orthorhombic RbPuF$_4$ in #62
functional: r2SCAN+U
main component V$_{zz}$ of the EFG tensor at Rb: 3.81 ×10²¹ V/m²
asymmetry parameter η of the Rb EFG tensor: 0.80
magnitude of the Rb quadrupole coupling constant: 12.3 MHz
highest NQR transition frequency for Rb: 6.77 MHz